{"compound": "Sc2Pt2In", "space_group": "P4/mbm", "method": "DFT (LDA)", "remark": "doubtful", "mean density of states in a window of roughly ±0.2 eV centred on EF [states/eV per atom]": 0.579}
{"compound": "α-titanium", "space_group": "P63/mmc", "system": "(10-11) facet, film thickness 11.0 Å", "method": "DFT (r2SCAN)", "mean density of states in a window of roughly ±0.2 eV centred on EF [states/eV per atom]": 1.550}
{"compound": "tetragonal La2Au2Ga", "space_group": "P4/mbm", "system": "(100) facet, film thickness 11.8 Å", "method": "r2SCAN+SOC", "mean density of states in a window of roughly ±0.2 eV centred on EF [states/eV per atom]": 0.793}
{"compound": "orthorhombic AgSn5", "space_group": "Cmmm", "system": "(010) facet, film thickness 22.0 Å", "method": "WC", "remark": "doubtful", "mean density of states in a window of roughly ±0.2 eV centred on EF [states/eV per atom]": 0.452}
{"compound": "orthorhombic TaWN2", "space_group": "Cmc21", "system": "(110) facet, film thickness 4.1 Å", "method": "DFT-PBEsol", "mean density of states in a window of roughly ±0.2 eV centred on EF [states/eV per atom]": 0.596}
{"compound": "Fe2Sb3", "space_group": "R-3c", "system": "(10-11) surface, 5.2 Å film", "method": "hybrid DFT (HSE06)", "mean density of states in a window of roughly ±0.2 eV centred on EF [states/eV per atom]": 0.304, "spin polarization near the Fermi level [%]": 6.08, "highest spin magnetic moment among all atomic sites [μB]": 3.016}
{"compound": "orthorhombic ZrIr2Si", "space_group": "Cmcm", "method": "vdW-DF", "mean density of states in a window of roughly ±0.2 eV centred on EF [states/eV per atom]": 0.570}
{"compound": "rhombohedral Y2TeS", "space_group": "R3m", "system": "(11-20) facet, film thickness 9.9 Å", "method": "WC", "mean density of states in a window of roughly ±0.2 eV centred on EF [states/eV per atom]": 0.714}